Calculated properties

VMnGa (I4mm) was studied in DFT (LDA), where its softest optical mode frequency at q = 0 (negative if unstable) equals 191.5 cm-1.

Within r²SCAN+SOC, BeZn4SeTe4 (Imm2) (+0.75% equibiaxial strain in (001)) is found to have a theoretical minimum direct band gap of 1.744 eV.

In2AlGaSe4 (Cm) was studied in rSCAN (remark: doubtful: it includes the strain energy of another functional's geometry), where its mixing energy relative to InAlSe2 and InGaSe2 in the Cm structure equals 1.482 meV per atom.

Within DFT (r2SCAN), SrZnAl2O5 (C2) (remark: without LO-TO splitting) is found to have a highest phonon wavenumber at q = 0 (without LO–TO splitting) of 891 cm-1.

Within DFT-PBEsol, Nb2WMo3 (Cmm2) is found to have an electronic density of states near the Fermi level (within about 0.2 eV) of 0.569 states/eV per atom, a Voigt–Reuss–Hill shear modulus of 99.91 GPa, a Young's modulus (Voigt–Reuss–Hill average) of 264.5 GPa, a direction-averaged ω_p of 6.870 eV, an orientation-averaged ρλ product of 8.120 10⁻¹⁶ Ω m² and a VRH Poisson's ratio of 0.324.

Ru2CoAl4 (R-3m) (+2% uniaxial strain parallel to [11-20]) was studied in hybrid DFT (HSE06), where its electronic density of states near the Fermi level (within about 0.2 eV) equals 0.285 states/eV per atom, its elastic strain energy equals 3.929 meV per atom and its tension-positive uniaxial stress equals 4.409 GPa.

MnP-type NiSi (Pnma) (-2% uniaxial strain along [100]) was studied in hybrid DFT (HSE06), where its softest optical mode frequency at q = 0 (negative if unstable) equals 156.7 cm-1.

BaMgAu (P4/nmm) was studied in HSEsol, where its electronic density of states near the Fermi level (within about 0.2 eV) equals 0.668 states/eV per atom.

Within MS0, Sc2ZrAl6 (P6/mmm) is found to have an electronic density of states near the Fermi level (within about 0.2 eV) of 0.322 states/eV per atom.

Y2S2Se (R-3m) was studied in HSE06+D3(BJ), where its atomic volume equals 25.1 Å^3/atom.

CaCdNH (P6_3mc) was studied in evGW0@PBEsol, where its theoretical band gap equals 1.98 eV.

Y2NBi (P4/nmm) was studied in DFT (r2SCAN), where its electronic density of states near the Fermi level (within about 0.2 eV) equals 0.068 states/eV per atom, its Voigt–Reuss–Hill shear modulus equals 27.19 GPa, its Young's modulus (Voigt–Reuss–Hill average) equals 72.90 GPa, its second-order elastic constant C11 equals 121.4 GPa, its second-order elastic constant C12 equals 114.0 GPa and its second-order elastic constant C13 equals 24.47 GPa.

IrAlCu2 (P4mm) was studied in DFT-PBEsol, where its atomic volume equals 12.5 Å^3/atom.

Within DFT-PBEsol, Rb2I2BrCl (Cm) ([001]–[010] shear strain: +3.38%) (remark: without LO-TO splitting) is found to have a highest phonon wavenumber at q = 0 (without LO–TO splitting) of 186 cm-1.

Within DFT (r2SCAN), Ti2ZrVGe2 (P-4m2) (-1% biaxial strain in the (001) plane) (remark: without LO-TO splitting) is found to have a highest phonon wavenumber at q = 0 (without LO–TO splitting) of 336 cm-1.

Sr2MnSnO6 (I4/m) was studied in DFT (r2SCAN), where its highest spin magnetic moment among all atomic sites equals 2.624 Bohr magnetons.